Calculated properties

According to r2SCAN, C1 V1 W1 (space group I-4m2, tetragonal) has an average DOS within approximately ±0.2 eV of the Fermi level of 0.660 states/eV per atom, a Drude plasma energy ħω_p averaged over directions of 3.935 eV, an in-plane Drude plasma frequency of 4.572 eV, an intraband plasma frequency ωp (E ∥ c) of 2.158 eV, a directionally averaged resistivity–mean free path product of 10.84 10⁻¹⁶ Ω m² and an in-plane ρ0 × λ (⊥ c) of 8.174 10⁻¹⁶ Ω m².
Experimentally, unstrained Sn (I41/amd) has a shear modulus of 20 GPa. Experimentally, unstrained Sn (beta (white tin), I41/amd) has a Poisson's ratio of 0.33. Experimentally, unstrained Sn (β, I41/amd) has a Young's modulus of 49.9 GPa (293 K). At the PBEsol level, alpha-Sn (space group Fd-3m, cubic) (+1.5% biaxial strain in the (001) plane) shows an average DOS within approximately ±0.2 eV of the Fermi level of 0.080 states/eV per atom, a G_VRH of 21.11 GPa, an aggregate Young's modulus Y (VRH) of 53.74 GPa, a strain energy of 2.453 meV per atom, a half-trace of the in-plane stress tensor (compression negative) of 0.893 GPa and a Poisson's ratio νH in the Hill approximation of 0.273.
At the MS2 level, Cu2 La1 (space group P6/mmm, hexagonal) shows an average DOS within approximately ±0.2 eV of the Fermi level of 0.604 states/eV per atom and a Fermi velocity averaged over the Fermi surface of 5.443 10⁵ m/s.
According to PBE, alpha-Tl has an average DOS within approximately ±0.2 eV of the Fermi level of 0.462 states/eV per atom and a Fermi velocity averaged over the Fermi surface of 10.53 10⁵ m/s.
At the PBE level, Ga2 La1 (space group P6/mmm, hexagonal) shows an average DOS within approximately ±0.2 eV of the Fermi level of 0.502 states/eV per atom and a Fermi velocity averaged over the Fermi surface of 5.157 10⁵ m/s.
According to r2SCAN, Al2 Ru3 Ta1 (space group P4/mmm, tetragonal) has an average DOS within approximately ±0.2 eV of the Fermi level of 0.311 states/eV per atom, a G_VRH of 128.1 GPa, an aggregate Young's modulus Y (VRH) of 325.5 GPa, a C11 of 442.0 GPa, a C12 of 139.7 GPa and a C13 of 137.8 GPa.
According to PBE, ε-TiH2 (space group I4/mmm) has an average DOS within approximately ±0.2 eV of the Fermi level of 0.375 states/eV per atom and a Fermi velocity averaged over the Fermi surface of 2.527 10⁵ m/s.
At the PBE level, Zr3Sc (space group Pm-3m) shows an average DOS within approximately ±0.2 eV of the Fermi level of 1.417 states/eV per atom and a Fermi velocity averaged over the Fermi surface of 3.647 10⁵ m/s.
According to PBEsol+SOC, LaB6 (space group Pm-3m) (+3% uniaxial strain along [001]) has an average DOS within approximately ±0.2 eV of the Fermi level of 0.135 states/eV per atom.
According to WC, rocksalt LaTe (-3% biaxial strain in the (111) plane) has an average DOS within approximately ±0.2 eV of the Fermi level of 0.636 states/eV per atom and a Fermi velocity averaged over the Fermi surface of 6.685 10⁵ m/s.
At the AM05 level, Ag3Cu3Sn2 (space group P-6m2) shows an average DOS within approximately ±0.2 eV of the Fermi level of 0.262 states/eV per atom.
At the PBEsol level, Br6 Fe1 Mg2 (space group Fm-3m, cubic) shows an average DOS within approximately ±0.2 eV of the Fermi level of 0.500 states/eV per atom, a DOS spin polarization near EF of -78.79 % and a largest atomic spin magnetic moment of 0.562 μB.
According to PW91, C2 Hf1 (space group P6/mmm, hexagonal) (on the lattice of HfB2) has an average DOS within approximately ±0.2 eV of the Fermi level of 0.307 states/eV per atom and a Fermi velocity averaged over the Fermi surface of 7.946 10⁵ m/s.
According to TPSS, MoAlB MAB phase has an average DOS within approximately ±0.2 eV of the Fermi level of 0.230 states/eV per atom.
According to r2SCAN, rutile-type IrO2 (-2.25% biaxial strain in the (100) plane, other dimensions held) has an average DOS within approximately ±0.2 eV of the Fermi level of 0.443 states/eV per atom, a Drude plasma energy ħω_p averaged over directions of 4.088 eV, a directionally averaged resistivity–mean free path product of 11.58 10⁻¹⁶ Ω m², a strain energy of 25.01 meV per atom and a half-trace of the in-plane stress tensor (compression negative) of -17.69 GPa.
At the r2SCAN level, delta-Al3Ni2 (space group P-3m1, trigonal) shows an average DOS within approximately ±0.2 eV of the Fermi level of 0.239 states/eV per atom.